DFT results

| compound | functional | result |
|---|---|---|
| SrₓCa₁₋ₓTiO₃ (x = 0.5)/lanthanum aluminate heterojunction, strained to BiAlO₃ (001) | a dielectric-dependent hybrid with spin–orbit coupling | barrier height for holes going from the first layer to the second layer 0.185 eV; theoretical energy gap of the first layer 3.692 eV; theoretical energy gap of the second layer 5.620 eV |
| Tl(0001) on CeO2(111) (fluorite structure) | r²SCAN+rVV10 with HSE06 band edges | n-SBH 0.85 eV |